SCAN gives ZrYBa₂O₆ (C2/m, #12) (+1.5% biaxial strain in the (010) plane) a density of states within about 0.2 eV of the Fermi level of 0.997 states/eV per atom.
rev-vdW-DF2 gives Sn₂WS₅Se (Cm, #8) a density of states within about 0.2 eV of the Fermi level of 0.239 states/eV per atom.
DFT (r2SCAN) gives Ni₂Au₇ (P-31m, #162) (remark: doubtful: the average over energy may be far from the value at the Fermi level itself, and can even change the other way) a density of states within about 0.2 eV of the Fermi level of 0.587 states/eV per atom.
DFT (r2SCAN) predicts that Cu₃Pt (Pm-3m, #221) (+3% uniaxial strain along [110]) has a density of states within about 0.2 eV of the Fermi level of 0.409 states/eV per atom, an energy relative to the unstrained cell of 4.963 meV/atom and a uniaxial stress, positive in tension of 4.079 GPa.
rSCAN predicts that GeSiC3 (R3m) has a density of states within about 0.2 eV of the Fermi level of 0.117 states/eV per atom.
DFT (PBEsol) predicts that Ti₅Te₄ (I4/m, #87) has a density of states within about 0.2 eV of the Fermi level of 0.739 states/eV per atom.
DFT (r2SCAN) gives Mn₆N (P-31m, #162) a density of states within about 0.2 eV of the Fermi level of 0.988 states/eV per atom.
MS2 predicts that Cu₅Ge (R32, #155) has a density of states within about 0.2 eV of the Fermi level of 0.278 states/eV per atom.